Simulation summary

Q: What does rev-vdW-DF2 give for the band of the Si-O stretch of O bonded to Ir and Si (one mode per cell) at the reacting site after the step O-H* + Ir(MeCp)(chd) → O-Ir(chd)* + MeCpH (chd = 1,3-cyclohexadiene) on low-cristobalite SiO2(101) (single-silanol coverage: 4.9 nm⁻²) (simulation cell of 1.6 nm²) (remark: such values missed their lab check in r2SCAN+rVV10; the product may have lower forms)?
A: The harmonic vibrational frequency is 925 cm-1.

Task: estimate the DD-r²SCAN result for H at an interstitial site next to a S-for-O substitution (H_i–S_O) in monoclinic HfO2 (No. 14) (O site, CN = 3 (Hf), d_avg = 2.08 Å, M = 0 μB (q = +1), 1 μB (q = 0)) (remark: one charge is never the lowest (negative U); from an extrapolated curve; such barriers missed their lab check, and real ones can be far lower).
Answer: classical barrier for electron capture at charge state +1 (configuration-coordinate diagram) 0.01 eV and Marcus barrier height for electron trapping at the defect with charge +1 0.02 eV

Task: estimate the LC-ωPBE-D3(BJ)/SMD//B3LYP-D4 result for the aqueous cleavage of the Ge-H bond of GeH2(SiH3)-H (a cluster model of SiGe) by water (helped by H3PO4) (3 further explicit waters, etchant at 1 mol/L, direct path with no adduct) (remark: this method missed its lab check; ωB97M-V's barriers for Ge and SiGe are far above those from measured etch rates).
Answer: maximum Gibbs energy rise from the reactants or any minimum to a later transition state at 25 °C 157.6 kJ mol⁻¹ and per-bond log10 TST rate (rate in s⁻¹) for 1 M etchant at T = 25 °C -14.8

Q: What does r2SCAN give for an O atom (bonded to 4 Zn; 3.15 Å from the defect) at interstitial H (charge +1; as a hydroxyl; nearest metals Zn at 2.3 Å, Zn at 2.4 Å, Zn at 2.5 Å, Zn at 2.6 Å and In at 2.8 Å) in amorphous In-Ga-Zn oxide (In:Ga:Zn = 1:3:6) (remark: not checked against measurements; a learned potential made the glass; includes a lasting rearrangement of the glass; without the cell's charged background, about 0.2 eV higher per unit of positive charge; with the core hole its sign may differ)?
A: The initial-state O 1s core-level binding energy shift relative to the O average in the defect-free film is -0.16 eV and the change in the atom's initial-state O 1s binding energy on introducing the defect is -0.07 eV.

Q: What does r²SCAN with HSE06 band edges give for a Rh-for-Sc substitution (Rh_Sc) in cubic Sc2O3 (substitutional site 8a, coordination number 6 with O ligands, mean bond length at the site 2.12 Å) (remark: less sure for a partly filled d or f shell; the host's gap may be too narrow)?
A: The charge-state transition level (2+/+) referenced to the VBM is 1.08 eV, the charge-state transition level (2+/+) under the CBM is 4.61 eV, the charge-state transition level (+/0) referenced to the VBM is 1.81 eV, the charge-state transition level (+/0) under the CBM is 3.89 eV, the charge-state transition level (0/-) referenced to the VBM is 4.10 eV and the charge-state transition level (0/-) under the CBM is 1.59 eV.

Q: What does PBEsol ΔSCF on HSE06 geometries give for an Al atom (bonded to 1 O at 1.77 Å, 1 F at 1.79 Å and 2 N at 1.86 to 1.89 Å; bonded to the added F; 0.6 Å into the Al0.25Ga0.75N from the interface at the Ga face (0001) of Al0.25Ga0.75N) at an N vacancy with added F (charge 0; 0.6 Å into the Al0.25Ga0.75N from the interface at the Ga face (0001) of Al0.25Ga0.75N) in a stack of Al2O3 on (0001) Al0.25Ga0.75N (remark: atoms' shifts narrowly missed their lab check; one small model of the interface; the glass has partly ordered; the frozen core made Al's shifts 12% off in test molecules)?
A: The Al 2p BE shift vs. the same atom without the defect is 0.68 eV, the initial-state component of the Al 2p CLS vs. the same atom in the defect-free cell is 0.58 eV and the final-state component of the Al 2p CLS vs. the same atom in the defect-free cell is 0.10 eV.

Task: estimate the HSE06 result for a Ge vacancy near the interface of Al2O3 on Ge(001) (4.7 Å into the Ge from interface 1, the upper (001) face of Ge against Al2O3, at a site bonded to 4 Ge) (remark: one site in one model; a metastable level; not converged with the cell's size; this method missed its lab check).
Answer: vertical charge transition level above the Ge VBM (charge 0 → -1) 0.16 eV, lattice relaxation energy following the vertical 0 → -1 transition 0.10 eV, vertical charge transition level above the Ge VBM (charge -1 → 0) -0.03 eV, lattice relaxation energy following the vertical -1 → 0 transition 0.09 eV and 1D configuration coordinate offset ΔQ, charge states 0/-1 3.4 amu^½ Å

Task: estimate the RPBE//r²SCAN+rVV10 result for the reaction In* + F* + H2O(g) → In(OH)* + HF(g) at a top In atom (originally bonded to 6 F) on InF3(01-12) (cell area 1.17 nm²) (remark: not checked against measurements).
Answer: reaction energy of ligand uptake 0.30 eV

Task: estimate the LAK on r²SCAN geometries result for an O atom (bonded to 4 In; 2.82 Å from the defect) at interstitial H (charge -1; as a hydroxyl; nearest metals Zn at 2.6 Å, In at 2.6 Å, In at 2.7 Å, In at 2.8 Å and In at 2.8 Å) in a-InZnO (In:Zn = 5:1) (remark: such values missed their lab check; a learned potential made the glass; it may ionize in a larger cell; metals trap two of the electrons, and in HSE06 such forms are almost never as stable as charge +1; includes a lasting rearrangement of the glass).
Answer: ¹⁷O quadrupolar coupling constant C_Q 3.46 MHz

Q: What does r²SCAN+rVV10 give for antipolar o-HfO2 (Pbca) with 6.25% Li cation substitution compensated by 4.69% vacancies on the O sublattice (relaxed lattice parameters and positions (zero stress), one Hf30Li2O61 SQS, no configurational averaging) (remark: not checked against measurements)?
A: The energy above the polar orthorhombic phase (Pca2_1) is -9.7 meV per formula unit.

Q: What does r²SCAN+rVV10 with HSE06 band edges give for H at an interstitial site (H_i) in stibnite Sb2S3 (remark: a lower state may be missing)?
A: The charge-state transition level (+/-) referenced to the VBM is 1.28 eV and the charge-state transition level (+/-) under the CBM is 0.55 eV.

Task: estimate the LAK on r²SCAN geometries result for a Zn atom (with a share of the trapped electrons; neighbours O at 1.92, 2.03 and 2.25 Å; nearest metal Ga at 2.37 Å; 2.36 Å from the defect) at interstitial H (charge -1; as a hydroxyl; nearest metals Zn at 2.3 Å, Zn at 2.4 Å, Zn at 2.4 Å, Zn at 2.7 Å and Ga at 2.9 Å) in a-GaZnO (Ga:Zn = 1:2) (remark: such values missed their lab check; a learned potential made the glass; it may ionize in a larger cell; metals trap two of the electrons, and in HSE06 such forms are almost never as stable as charge +1; includes a lasting rearrangement of the glass).
Answer: ⁶⁷Zn quadrupole coupling constant (C_Q) -26.7 MHz and EFG tensor asymmetry 0.74